Computed values

Formula & Space group & Case & Functional & Remark & Ionization energy [eV] \\
\hline
orthorhombic BiPdCuSe3 & #19 & (010)-oriented surface, d_slab = 7.9 Å & PBEsol & - & 5.18 \\
trigonal ScLuLa2O6 & #156 & (11-20)-oriented surface, d_slab = 3.7 Å & sX-LDA & - & 5.06 \\
rhombohedral AlGa4P5 & #160 & (11-20)-oriented surface, d_slab = 5.8 Å & HSEsol & - & 5.96 \\
Pb2CdSnTe4 & P4mm & (110) surface, 6.3 Å film & r2SCAN & - & 4.40 \\
Te2Se & R3m & sheet, 2 layers & HSEsol & doubtful & 6.00 \\
orthorhombic Cu2GeSe3 & #36 & (100)-oriented surface, d_slab = 5.8 Å & HSE06 & - & 5.76 \\
monoclinic ReTl2Cl2Br4 & #12 & (110)-oriented surface, d_slab = 5.7 Å & r2SCAN & not the ground state & 6.13 \\
monoclinic BiSb3Se4Te2 & #8 & 2D form, 1L & HLE17 & doubtful & 6.99 \\
CsCl2 & I4/mmm & (110) surface, 10.0 Å film & r2SCAN & - & 6.13 \\
tetragonal Pb2CsF5 & #139 & (100)-oriented surface, d_slab = 7.1 Å & PBEsol & doubtful: the cell's symmetry or starting geometry may have kept it from a lower structure & 4.80 \\
NaF3 & R-3m & (11-20) surface, 5.6 Å film & HSE12 & - & 9.45 \\
Mo5Se8Te2 & - & neutral V_Te (site 2 of 2) in a sheet, 30-site supercell & LDA & doubtful & 5.23 \\
orthorhombic Ba2SeTe & #59 & (010)-oriented surface, d_slab = 6.8 Å & HSE06 & - & 4.66 \\
rhombohedral YI3 & #148 & 2D form, 1L & LDA & - & 6.76 \\
Mg3V2O8 & R-3m & (0001) surface, 13.7 Å film & HSE06 & - & 7.87 \\
monoclinic Bi2SO6 & #15 & (001)-oriented surface, d_slab = 7.8 Å & PBEsol & - & 6.04 \\